{"formula": "Pt3Pd", "sg": "Pm-3m, no. 221", "case": "(111)-oriented surface, t_film = 4.6 Å", "xc": "DFT (LDA)", "remark": "doubtful", "density of states N(E) averaged over approximately EF ± 0.2 eV [states/eV per atom]": 2.127}
{"formula": "ordered In0.75Ga0.25Te", "sg": "Pm, no. 6", "case": "nanosheet, 1 layer thick", "xc": "r²SCAN+D3(BJ)", "remark": "doubtful", "E_vac − E_VBM [eV]": 5.66}